Simulation summary

r²SCAN gives La2MgPt6B (R-3m) an average volume per atom of 18.9 Å³/atom.